Computed values

When gaseous IrCp(CO)(NMe3) (name: carbonyl(cyclopentadienyl)(trimethylamine)iridium) is calculated with B2GP-PLYP-D3(BJ)//ωB97X-D3(BJ) (remark: not checked against measurements), the IP_vert is 6.17 eV, the adiabatic ionization potential is 6.00 eV, the adiabatic EA (anion relaxes to weakly associated fragments) is 0.09 eV and the vertical detachment energy of the anion (weakly bound fragments) is 2.07 eV. When an H atom (of a hydroxyl; nearest O at 0.971 and 2.02 Å; its O has Ga at 1.92 Å (which has 5 O), Zn at 2.07 Å (5 O)) at interstitial H (charge -1; as a hydroxyl; nearest metals Ga at 2.4 Å, Zn at 2.5 Å, Zn at 2.5 Å, In at 2.6 Å and Ga at 2.8 Å) in a-InGaZnO (In:Ga:Zn = 1:2:1) is calculated with r²SCAN (remark: such values missed their lab check, which had only other elements; a learned potential made the glass; metals trap two of the electrons, and in HSE06 such forms are almost never as stable as charge +1), the nuclear quadrupole coupling constant C_Q of ²H is 0.273 MHz and the EFG asymmetry parameter η is 0.08. When a Ga atom (bonded to 5 O at 1.84 to 2.11 Å) in a-InGaZnO (In:Ga:Zn = 2:2:1) (pristine, quenched model 5) is calculated with LAK on r²SCAN geometries (remark: such values missed their lab check; a learned potential made the glass; the sign means little, as η is near 1), the ⁷¹Ga QCC (C_Q) is 27.5 MHz. When the electron-impact fragmentation of TaO2Cl gas into the cation TaOCl⁺ and the atomic anion O⁻ is calculated with CCSD(T)//ωB97X-D3(BJ) (remark: not checked against measurements), the thermodynamic threshold energy at 0 K is 13.49 eV. When the gas-phase protolysis IrCp(CO)2 + HCl → IrCl(CO)2 + CpH is calculated with ωB97X-D3(BJ), the entropy of activation at 298 K and 1 bar (singlet pathway, from separated reactants) is -141.1 J/(mol K) and the ZPE contribution to ΔH‡ relative to the separated reactants on the singlet surface is -2.9 kJ mol⁻¹. When the SiH3(NiPr2) adsorption complex on OH-covered amorphous SiO2, with 4.1 OH groups/nm² (undissociated, 0.69 molecules/nm²) is calculated with r²SCAN+rVV10 (remark: one small patch, and a learned potential made the glass; the surface is metastable, as it has a lower form; at best metastable, as a reacted form is lower in r2SCAN+rVV10), the Q_Bader(adsorbate), net is 0.12 e and the ΔE_vac on adsorption is -0.58 eV. We ran r²SCAN+rVV10 with PBEsol's Born charges and ε∞ on (Al, H) co-doped rutile TiO2 (1 Ti-site Al and 1 interstitial H in 16 f.u.) (lowest-energy arrangement identified, unstressed, P1, a ≤ b in the ideal rutile setting, single-domain constant-strain response at 0 K) (remark: this method missed its lab check; the rutile cell can't hold a distortion that may lower it; the cell is polar, so this may be a frozen ferroelectric's response; undoped rutile TiO2 comes out much too soft) and found that its dielectric constant along c between fields of ±1 MV/cm is 193, its change in c-axis polarization on applying 1 MV/cm along c with the stiffer polarity is 16.58 μC/cm2, its stored energy density at 1 MV/cm along c (stiffer field polarity) is 7.57 J/cm³, its field-induced polarisation along c at 1 MV/cm, softer sense is 17.36 μC/cm2 and its Wst at 1 MV/cm (field along the softer of ±c) is 7.99 J/cm³. We ran r²SCAN on an O atom (bonded to 1 Ga and 2 Zn; 3.69 Å from the defect) at interstitial H (charge -1; as a hydroxyl; nearest metals Zn at 2.5 Å, Zn at 2.5 Å, Zn at 2.7 Å, Zn at 3.2 Å and Zn at 3.6 Å) in InGaZnO4 in a low-density amorphous state at 5.53 g/cm³ (remark: not checked against measurements; a learned potential made the glass; it may ionize in a larger cell; metals trap two of the electrons, and in HSE06 such forms are almost never as stable as charge +1; includes a lasting rearrangement of the glass; without the cell's charged background, about 0.2 eV higher per unit of positive charge; with the core hole its sign may differ) and found that its initial-state O 1s core-level binding energy shift relative to the O average in the defect-free film is -0.42 eV and its initial-state O 1s core-level shift (CLS) from the same atom's binding energy in the pristine structure is 0.04 eV. We ran LC-ωPBE-D3(BJ)/SMD//B3LYP-D4 on the acid hydrolysis of the Si–Cl bond in SiH2(SiH3)–Cl (a cluster model of halogen-etched silicon) by H3O⁺ in aqueous solution (1 M etchant, 3 more waters treated explicitly, associative channel) (remark: this method missed its lab check; no saddle was found, so a constrained structure stands in for it; probably too high, as the hydronium must stay beside the bond) and found that its first transition-state free energy referenced to the reactants at infinite separation (silicon–oxygen bond formation, 25 °C) is 52.1 kJ mol⁻¹. We ran ωB97M-V//ωB97X-D3(BJ) on the F⁻ + SF4Cl dissociation channel of isolated SF5Cl⁻ (remark: not checked against measurements) and found that its fragmentation energy at 0 K is 3.24 eV. When the model's 33 Si atoms bonded to four O in the amorphous SiO2 in a stack of amorphous SiO2 layer on beta-Ga2O3(-201) is calculated with PBEsol on HSE06 geometries (remark: atoms' shifts narrowly missed their lab check; one small model of the interface; the frozen core made Si's shifts 12% too large in test molecules), the avg. initial-state Si 2p CLS vs. mean BE in the a-SiO2 interior is -0.02 eV, the minimum initial-state ΔBE(Si 2p) vs. mean line in the a-SiO2 interior is -0.73 eV and the Si 2p ΔBE_max (initial state, vs. a-SiO2 interior mean) is 0.48 eV. We ran RPBE//r²SCAN+rVV10 on the reaction HfCl4 → HfCl3* + Cl* (dissociative adsorption) on uncovered Cu2O(111) surface (1.24 nm² surface cell) (remark: r2SCAN+rVV10 missed its lab check on barriers; the reference surface relaxed to a lower form) and found that its activation barrier from the adsorbed state is -0.10 eV, its TS energy vs. separated reactants is -0.99 eV, its reverse barrier height Eb,rev is 0.29 eV and its ΔE‡_overall, largest rise from any state to a subsequent one is 0.00 eV. When gaseous TaCl2(NH2) (name: amidodichlorotantalum) is calculated with ωB97M-V//ωB97X-D3(BJ) (remark: a ground state's spin is unsure; spin-contaminated), the E(cation, optimized) − E(cation, neutral geometry) is -0.56 eV and the energy of the relaxed anion relative to the anion at the neutral geometry is -0.09 eV. When a substitutional Co impurity at the Ru site in intermetallic RuAl [Pm-3m] is calculated with RPBE + defect scattering theory (remark: not checked against measurements; may not be converged with the cell's size; it's magnetic in only some functionals), the residual resistivity per atomic percent in the dilute limit is 0.627 μΩ cm per at.%. We ran r²SCAN+rVV10 on the reaction Si-F + H2 → Si-H + HF of one molecule with one Si-F bond in FSG dielectric (SiOF) with [F] = 7 at.% (Si36F8O68) (lowest located in a site search for this bond type) (remark: this method missed its lab check on reaction energies; the glass is a bond-switching model) and found that its reaction energy (relative to the gas-phase molecule and pristine glass, by-product in the gas phase, negative if exothermic) is 1.44 eV. We ran ωB97X-D3(BJ) on gaseous MoSCl2⁺ (doublet, cation of: dichlorosulfidomolybdenum) and found that its zero-point vibrational energy is 0.127 eV. When an isolated pair of neutral In and Sn atoms (lowest electronic state found) is calculated with scalar-relativistic r²SCAN, the highest occupied one-electron energy level at an internuclear separation of 2.4 Å is -4.60 eV. When tetragonal (P42/nmc) ZrO2 with Ba on 3.12% of the cation sites and compensating vacancies on 1.56% of the O sites (clamped to the polar phase's (111) plane at +2% biaxial strain, in its own lowest orientation, one quasi-random Zr31BaO63 cell) is calculated with HSE06 on r²SCAN+rVV10 geometries (remark: the same calculation in r2SCAN+rVV10 missed its lab check; the tetragonal cell is distorted, and is tetragonal only on average), the energy relative to the polar orthorhombic Pca2_1 film is 10.7 meV per formula unit. When an isolated pair of neutral K and Lu atoms (lowest electronic state found, the interaction energy over the bare nuclei's repulsion) is calculated with scalar-relativistic r²SCAN (remark: not checked against measurements), the screening function of the repulsive pair potential at 2.2 Å is 0.000252, the screening function of the repulsive pair potential at 2.4 Å is 0.000141, the screening function of the repulsive pair potential at 2.6 Å is 6.91e-05, the screening function of the repulsive pair potential at 2.8 Å is 2.22e-05, the screening function of the repulsive pair potential at 3 Å is -5.27e-06 and the screening function of the repulsive pair potential at 3.25 Å is -1.72e-05. We ran HSE06 on r²SCAN geometries on an O atom (bonded to 2 In and 1 Ga at 1.83 to 2.17 Å) (the higher in coupling of 2 such) in amorphous In-Ga oxide (In:Ga = 3:1) (defect-free, quenched sample 2) (remark: such values missed their lab check; a learned potential made the glass) and found that its ¹⁷O QCC (C_Q) is 5.80 MHz. We ran r²SCAN + SOC on the yttrium ruthenium silicide YRu2Si2 [I4/mmm] (r2SCAN lattice parameters and atomic positions) and found that its average Fermi velocity is 5.94 ×10⁵ m/s. We ran ωB97M-V//ωB97X-D3(BJ) on the gas-phase dissociation SbMe2⁺ → SbMe⁺ + CH3 (remark: not checked against measurements) and found that its fragmentation energy at 0 K is 2.70 eV. We ran LAK on r²SCAN geometries on an O atom (bonded to 1 In, 1 Ga and 1 Zn; 3.89 Å from the defect) at an O vacancy (charge +2; the missing O was bonded to 2 In, 1 Ga and 1 Zn; nearest metals In at 2.1 Å, Ga at 2.2 Å, Zn at 2.5 Å, Zn at 3.6 Å and In at 3.6 Å) in amorphous In-Ga-Zn oxide (In:Ga:Zn = 1:3:2) (remark: such values missed their lab check; a learned potential made the glass) and found that its ¹⁷O QCC (C_Q) is 4.72 MHz. When interstitial N in α-Al2O3 [R-3c] (charge +1, spin 1, about C1 symmetry, nucleus: O with 1 N at 1.26 Å and 2 Al at 1.86 to 2.16 Å, 1.26 Å from the atom with the most spin) is calculated with r²SCAN on HSE06 geometries (remark: a lower, rearranged state exists; the ground state is unsure; in a test radical the isotropic part was over 25% off the all-electron value), the a_iso(¹⁷O) is -37.8 MHz and the ¹⁷O dipolar hyperfine coupling T (A∥ = a_iso + 2T) is 26.0 MHz. When C on Si's site next to interstitial C in 4H-SiC [P63mc] (4H polytype, charge +2, Cs symmetry, local vibrational mode: the 4th highest of 5) is calculated with r²SCAN (remark: may lie within the host's longitudinal optical band), the ¹²C→¹³C isotope shift of the harmonic frequency with both defect C atoms substituted is -10.9 cm-1. When a Si atom (bonded to 1 H at 1.49 Å and 3 Si at 2.33 to 2.36 Å; 0.6 Å into the Si from the interface) in a stack of nitrided SiO2 on Si(001) is calculated with HSE06 (remark: one small model of the interface), the ground-state IAO charge of Si is 0.00 e. When *MoO2Br2 → *MoO2Br + *Br over Mo(110) is calculated with r²SCAN+rVV10//rev-vdW-DF2 (remark: the same calculation in rev-vdW-DF2 missed its lab check; it probably has a faster way to split), the forward activation barrier from the adsorbed reactant is 0.30 eV and the TS energy vs. gas-phase reactant is -5.75 eV. We ran transition-state theory on r²SCAN+rVV10 on the reaction [C4H9S]* + MoCl5 → Cl* + [C4H9S]MoCl4 at a full inhibitor layer of butanethiol (bound by BuSH + OH* → C4H9S* + H2O; 4.1 per nm²), less one molecule per cell, on Mo native oxide, modeled as a-MoO3 with 4.1 OH/nm² (10 Pa gas pressure, 1.46 nm² cell) (remark: not checked against measurements; one patch of a glass that a learned potential made; with estimated vibrations) and found that its log10 of the first-order pre-exponential factor for reaction of the adsorbed species in s⁻¹ at 400 °C is 13.2 and its log10 of the first-order rate constant for reaction of the adsorbed species, in s⁻¹, at 400 °C is 7.8. We ran PBEsol on HSE06 geometries on the model's only N atom bonded to two Si in the amorphous Si3N4 in a stack of bilayer of a-Al2O3 on top of a-Si3N4 (remark: atoms' shifts narrowly missed their lab check; one small model of the interface) and found that its initial-state N 1s chemical shift referenced to the mean peak position inside the amorphous Si3N4 layer is -1.72 eV. When the indium phosphide InP [F-43m] ([111] tensile deformation with full transverse and shear relaxation) is calculated with HSE06 on r²SCAN geometries (remark: the same calculation in r2SCAN missed its lab check), the ideal tensile strength (ITS) estimate at the critical strain from r2SCAN is 12.6 GPa. We ran binary-encounter-Bethe (BEB) theory on Hartree-Fock orbitals with an ωB97M-V threshold on gaseous CaF2 (name: calcium difluoride) (remark: not checked against measurements) and found that its Maxwellian-averaged ionization rate coefficient at an electron temperature of 2 eV is 6.4e-17 m³/s, its Maxwellian-averaged ionization rate coefficient at an electron temperature of 3 eV is 6.9e-16 m³/s, its Maxwellian-averaged ionization rate coefficient at an electron temperature of 5 eV is 5.3e-15 m³/s and its Maxwellian-averaged ionization rate coefficient at an electron temperature of 10 eV is 3.1e-14 m³/s. When a free-standing (-111) film of 6 cation layers cut from monoclinic (P21/c) ZrO2 (bare, doped with 1 Al for Zr and 1 interstitial H per 44 Å² cell, dopants in the outermost cation layer) is calculated with one-shot HSE06 on r²SCAN+rVV10 orbitals and geometries (remark: not checked against measurements), the dissolution energy of aluminium from α-alumina and H2O, with monoclinic ZrO2 as by-product is -0.065 eV per Al.